Computed values

With GGA-PBEsol, we obtain for manganese (Mn) (Fm3̄m) (remark: doubtful) an average DOS within approximately ±0.2 eV of the Fermi level of 1.510 states/eV per atom and an average vF of 3.960 10⁵ m/s. Calculations on a slab model of the (112̄0) surface of rhodium (Rh) (thickness ≈ 8 Å, Mo substituted for the outermost Rh) with GGA-PBEsol yield an average DOS within approximately ±0.2 eV of the Fermi level of 1.747 states/eV per atom. With GGA-PBEsol, we obtain for the (100) surface of tungsten phosphide (WP) (I4₁md) (8.0 Å thick film) an average DOS within approximately ±0.2 eV of the Fermi level of 0.505 states/eV per atom. Calculations on rock-salt InP (Fm-3m) with vdW-DF-cx yield an average DOS within approximately ±0.2 eV of the Fermi level of 0.529 states/eV per atom and an average vF of 7.392 10⁵ m/s. With GGA-PBEsol, we obtain for a slab model of the (0001) surface of Pb₃Sn (thickness ≈ 11 Å, In substituted for the outermost Pb) (remark: doubtful) an average DOS within approximately ±0.2 eV of the Fermi level of 0.449 states/eV per atom. With GGA-PBEsol, we obtain for the (112̄0) surface of Ta₂GaC MAX phase (P6₃/mmc) (7.7 Å thick film) an average DOS within approximately ±0.2 eV of the Fermi level of 0.616 states/eV per atom. Calculations on 211 MAX phase Zr₂CAl with GGA-PBE yield an average DOS within approximately ±0.2 eV of the Fermi level of 0.327 states/eV per atom. With r2SCAN+rVV10, we obtain for NiTi (P2₁/m) an average DOS within approximately ±0.2 eV of the Fermi level of 0.567 states/eV per atom and an average vF of 2.602 10⁵ m/s. With GGA-PBE, we obtain for the (010) surface of NbW (Cmme) (9.1 Å film) an average DOS within approximately ±0.2 eV of the Fermi level of 0.836 states/eV per atom. With RPBE, we obtain for the (110) surface of TiWCr2C2 (P4mm) (8.5 Å film) (remark: doubtful) an average DOS within approximately ±0.2 eV of the Fermi level of 0.693 states/eV per atom. Calculations on the (101̄0) surface of Fe2P-type Pt₂Ge (5.9 Å thick film) with GGA-PBE yield an average DOS within approximately ±0.2 eV of the Fermi level of 0.482 states/eV per atom. With LDA (VWN), we obtain for the (110) surface of rock salt hafnium carbide (Fm3̄m) (4.9 Å thick film) an average DOS within approximately ±0.2 eV of the Fermi level of 0.487 states/eV per atom.